According to PBE, phi-AgIn2 (+3.6% biaxial (100) strain at constant perpendicular cell length) has an electronic density of states near the Fermi level (within about 0.2 eV) of 0.438 states/eV per atom and an average of the two in-plane principal stresses (tension taken as positive) of 3.160 GPa.

According to revPBE, La2PtAlPb2 (Imm2) has an electronic density of states near the Fermi level (within about 0.2 eV) of 0.679 states/eV per atom.